formula, symmetry, method, remark, result, measured
Nb2TaS6H3, Cm, HSE06+D3(BJ), doubtful, electron effective mass 0.90 m₀, -
ZrHfNiSi3, Amm2, MACE-MPA-0 (machine-learned potential), -, formation energy per atom -0.55 eV per atom, -
ordered Cd0.5Zn1.5GeO4, R-3m, r2SCAN, -, minimum optical phonon frequency ω_min at the Γ point (imaginary modes negative) 78.59 cm-1, -
Ti3Al (trititanium aluminide), I4/mmm, HISS, -, calculated VBM–CBM gap 0.00 eV, "Ti3Al (P63/mmc): band gap 0 eV (metallic, no gap)"